DFT results

Zr2CoAs (space group Amm2) by r²SCAN → ⟨V_Bader⟩(Zr) 15.2 Å³, ⟨V_Bader⟩(Co) 18.4 Å³, ⟨V_Bader⟩(As) 22.4 Å³
Cs2InPuBr6 (space group #14) by r2SCAN+U → ⟨V_Bader⟩(Cs) 41.5 Å³, ⟨V_Bader⟩(In) 31.2 Å³, ⟨V_Bader⟩(Pu) 21.5 Å³, ⟨V_Bader⟩(Br) 44.3 Å³
Mg6RhIn (space group #166) by r²SCAN → ⟨V_Bader⟩(Mg) 7.7 Å³, ⟨V_Bader⟩(Rh) 58.3 Å³, ⟨V_Bader⟩(In) 50.1 Å³
Hf2Ni2Sn (space group #136) by r²SCAN → ⟨V_Bader⟩(Hf) 14.0 Å³, ⟨V_Bader⟩(Ni) 16.2 Å³, ⟨V_Bader⟩(Sn) 22.8 Å³